{"compound": "CaNi2RhB", "space_group": "#123", "method": "r2SCAN", "states at the Fermi level [per eV per atom]": 0.10}
{"compound": "Y2Pt7Al12", "space_group": "#174", "method": "r2SCAN", "interband ε2 (0.5 eV)": 47, "interband ε2 (0.75 eV)": 60, "interband ε2 (1 eV)": 49, "interband ε2 (1.25 eV)": 32, "interband ε2 (1.5 eV)": 24, "interband ε2 (2 eV)": 18}
{"compound": "Au2TiTe3", "space_group": "#12", "method": "r2SCAN+rVV10", "electrons per atom (filled shells, Au 5d)": 9.7, "band centre from the valence band top (filled shells, Au 5d) [eV]": -4.74, "electrons per atom (filled shells, Ti 3d)": 2.8, "band centre from the valence band top (filled shells, Ti 3d) [eV]": -2.24, "electrons per atom (filled shells, Te 5s)": 1.9, "band centre from the valence band top (filled shells, Te 5s) [eV]": -11.79}
{"compound": "C4H20MnN2O10S2", "space_group": "#2", "method": "r2SCAN+U+rVV10", "elastic constant (C44) [GPa]": 7.9, "elastic constant (C55) [GPa]": 17.5, "elastic constant (C66) [GPa]": 18.1, "elastic constant (C14) [GPa]": -6.4, "elastic constant (C15) [GPa]": -8.2, "elastic constant (C16) [GPa]": 5.9}